1. BaPb5 (P6/mmm, no. 191), in the unit cell of BaSn5: DFT (LDA) (remark: doubtful) D(E) averaged from about 0.2 eV below to about 0.2 eV above E_F 0.428 states/eV per atom
2. Ag2CuAl3 (P4/mmm, no. 123), in the unit cell of Rh2CuAl3: DFT (LDA) D(E) averaged from about 0.2 eV below to about 0.2 eV above E_F 0.277 states/eV per atom
3. CoV (Pm-3m, no. 221), [110] axis strained uniaxially by -1%: OFR2 D(E) averaged from about 0.2 eV below to about 0.2 eV above E_F 0.724 states/eV per atom, average Fermi velocity 2.808 10⁵ m/s, spin polarisation of the electronic states near the Fermi level 71.68 %, largest atomic spin magnetic moment 1.298 Bohr magnetons, strain energy per atom 1.010 meV per atom, stress along the uniaxial loading direction (positive for tension) -2.413 GPa
4. MgFePd6 (P4/mmm, no. 123), biaxially strained by +2% in the (001) plane, cell otherwise fixed: MVS D(E) averaged from about 0.2 eV below to about 0.2 eV above E_F 0.811 states/eV per atom, spin polarisation of the electronic states near the Fermi level -34.15 %, largest atomic spin magnetic moment 3.513 Bohr magnetons